Calculated properties

SnRuMnTi [No. 216] by DFT-LDA => electronic density of states near the Fermi level (within about 0.2 eV) 0.799 states/eV per atom, Fermi-surface average of v_F 1.898 10⁵ m/s, spin polarisation of the electronic states near the Fermi level -76.73 %, largest atomic spin magnetic moment 0.952 μB
Mo4Ta5Hf [No. 123] by MS-PBEl => electronic density of states near the Fermi level (within about 0.2 eV) 0.903 states/eV per atom
ordered YGa0.2Al0.8(110) surface [No. 123], 7.5 Å thick layer by HSE => electronic density of states near the Fermi level (within about 0.2 eV) 0.658 states/eV per atom
1T'-WTe2 [P21/m], sheet, 3 layers by rev-vdW-DF2 => electronic density of states near the Fermi level (within about 0.2 eV) 0.191 states/eV per atom
RhTaP(010) surface [No. 62], 7.5 Å thick layer by GGA-PBEsol => electronic density of states near the Fermi level (within about 0.2 eV) 0.717 states/eV per atom
Co2V2O7 (cobalt(II) pyrovanadate) [No. 12], (110) surface, 9.8 Å thick layer by BEEF-vdW => electronic density of states near the Fermi level (within about 0.2 eV) 0.465 states/eV per atom, spin polarisation of the electronic states near the Fermi level -100 %, largest atomic spin magnetic moment 2.581 μB
OsLi2Cl6 [No. 148], nanosheet, 2-layer stack by r²SCAN+rVV10 => electronic density of states near the Fermi level (within about 0.2 eV) 0.501 states/eV per atom, spin polarisation of the electronic states near the Fermi level -100 %, largest atomic spin magnetic moment 1.317 μB
Cu4RuY5(110) surface [No. 123], 7.2 Å thick layer by HSE => electronic density of states near the Fermi level (within about 0.2 eV) 0.632 states/eV per atom